DFT results

Compound, Space group, Functional, Result, experiment
half-Heusler NiZnSb, -, PBEsol+SOC, electron–phonon mass-enhancement parameter λ 0.31; relative contribution of the three lowest phonon branches to λ 46 %; superconducting critical temperature Tc 0.00 K; Tc (anisotropic) 0.00 K; Sommerfeld constant γ including the electron-phonon factor (1 + λ) 3.4 mJ/(K² mol of formula units); total DOS at the Fermi level (both spins) 0.37 per eV per atom, -
intermetallic LaMg₄Cu, P6̄2m, r2SCAN meta-GGA, electron–phonon mass-enhancement parameter λ 0.35; relative contribution of the three lowest phonon branches to λ 21 %; superconducting critical temperature Tc 0.00 K; Tc (anisotropic) 0.00 K; Sommerfeld constant γ including the electron-phonon factor (1 + λ) 12 mJ/(K² mol of formula units); total DOS at the Fermi level (both spins) 0.62 per eV per atom, -
intermetallic Ni₅Al₃, Cmmm, r2SCAN meta-GGA, electron–phonon mass-enhancement parameter λ 0.19; relative contribution of the three lowest phonon branches to λ 28 %; superconducting critical temperature Tc 0.00 K; Tc (anisotropic) 0.00 K; Sommerfeld constant γ including the electron-phonon factor (1 + λ) 11 mJ/(K² mol of formula units); total DOS at the Fermi level (both spins) 0.47 per eV per atom, -
Ta5Se2, I4/mmm, r2SCAN meta-GGA, electron–phonon mass-enhancement parameter λ 0.87; relative contribution of the three lowest phonon branches to λ 40 %; superconducting critical temperature Tc 5.6 K; Tc (anisotropic) 7.1 K; critical temperature Tc estimated with McMillan's equation 5.9 K; Allen-Dynes superconducting critical temperature 6.1 K, -
zirconium nickel nitride (Zr₃NiN), Cmcm, r2SCAN meta-GGA, electron–phonon mass-enhancement parameter λ 0.32; relative contribution of the three lowest phonon branches to λ 20 %; superconducting critical temperature Tc 0.00 K; Tc (anisotropic) 0.00 K; Sommerfeld constant γ including the electron-phonon factor (1 + λ) 7.1 mJ/(K² mol of formula units); total DOS at the Fermi level (both spins) 0.45 per eV per atom, -
AuGa2, Fm-3m, PBEsol+SOC, electron–phonon mass-enhancement parameter λ 0.51; relative contribution of the three lowest phonon branches to λ 55 %; superconducting critical temperature Tc 0.69 K; Tc (anisotropic) 0.74 K; critical temperature Tc estimated with McMillan's equation 0.86 K; Allen-Dynes superconducting critical temperature 0.88 K, "electron–phonon coupling constant 0.442 (fluorite, single crystal, by McMillan's formula, from measured Tc, assuming mu* = 0.1), superconducting temperature 1.12 K (C1)"
antifluorite Ir₂P, -, PBEsol+SOC, electron–phonon mass-enhancement parameter λ 0.29; relative contribution of the three lowest phonon branches to λ 51 %; superconducting critical temperature Tc 0.00 K; Tc (anisotropic) 0.00 K; Sommerfeld constant γ including the electron-phonon factor (1 + λ) 3.5 mJ/(K² mol of formula units); total DOS at the Fermi level (both spins) 0.38 per eV per atom, -
tantalum germanide (Ta₂Ge), I4/mcm, r2SCAN meta-GGA, electron–phonon mass-enhancement parameter λ 0.68; relative contribution of the three lowest phonon branches to λ 41 %; superconducting critical temperature Tc 3.3 K; Tc (anisotropic) 3.8 K; critical temperature Tc estimated with McMillan's equation 3.5 K; Allen-Dynes superconducting critical temperature 3.7 K, Ta2Ge (phase not stated): superconducting temperature 1.6 K
intermetallic Co₄Pd₃, I4/mmm, DFT (PBEsol), EPC constant λ for minority-spin electrons 0.86; spin-resolved λtr for the minority channel 0.85, -
hafnium germanide (Hf₃Ge₂), P4/mbm, r2SCAN meta-GGA, electron–phonon mass-enhancement parameter λ 0.48; relative contribution of the three lowest phonon branches to λ 25 %; superconducting critical temperature Tc 0.82 K; Tc (anisotropic) 0.98 K; critical temperature Tc estimated with McMillan's equation 0.95 K; Allen-Dynes superconducting critical temperature 0.97 K, -
Ta4NbW, P4/mmm, r2SCAN meta-GGA, electron–phonon mass-enhancement parameter λ 0.78; relative contribution of the three lowest phonon branches to λ 29 %; superconducting critical temperature Tc 5.3 K; Tc (anisotropic) 5.5 K; critical temperature Tc estimated with McMillan's equation 5.6 K; Allen-Dynes superconducting critical temperature 5.8 K, -
yttrium aluminum germanide (YAl₂Ge₂), P3̄m1, r2SCAN meta-GGA, electron–phonon mass-enhancement parameter λ 0.32; relative contribution of the three lowest phonon branches to λ 39 %; superconducting critical temperature Tc 0.00 K; Tc (anisotropic) 0.00 K; Sommerfeld constant γ including the electron-phonon factor (1 + λ) 4.5 mJ/(K² mol of formula units); total DOS at the Fermi level (both spins) 0.29 per eV per atom, -
Zr5GeSb3, P63/mcm, r2SCAN meta-GGA, electron–phonon mass-enhancement parameter λ 0.39; relative contribution of the three lowest phonon branches to λ 8 %; superconducting critical temperature Tc 0.25 K; Tc (anisotropic) 0.31 K; critical temperature Tc estimated with McMillan's equation 0.29 K; Allen-Dynes superconducting critical temperature 0.29 K, -
Sc3Ni4Si4, Immm, r2SCAN meta-GGA, electron–phonon mass-enhancement parameter λ 0.26; relative contribution of the three lowest phonon branches to λ 15 %; superconducting critical temperature Tc 0.00 K; Tc (anisotropic) 0.00 K; Sommerfeld constant γ including the electron-phonon factor (1 + λ) 13 mJ/(K² mol of formula units); total DOS at the Fermi level (both spins) 0.41 per eV per atom, -
intermetallic Ba₅Al₅Sn, P6̄m2, r2SCAN meta-GGA, electron–phonon mass-enhancement parameter λ 0.31; relative contribution of the three lowest phonon branches to λ 17 %; superconducting critical temperature Tc 0.00 K; Tc (anisotropic) 0.00 K; Sommerfeld constant γ including the electron-phonon factor (1 + λ) 8.1 mJ/(K² mol of formula units); total DOS at the Fermi level (both spins) 0.24 per eV per atom, -
A15 Ta₃Sn, -, PBEsol+SOC, electron–phonon mass-enhancement parameter λ 2.13; relative contribution of the three lowest phonon branches to λ 33 %; superconducting critical temperature Tc 21 K; Tc (anisotropic) 19 K; critical temperature Tc estimated with McMillan's equation 17 K; Allen-Dynes superconducting critical temperature 20 K, superconducting temperature 6.2 K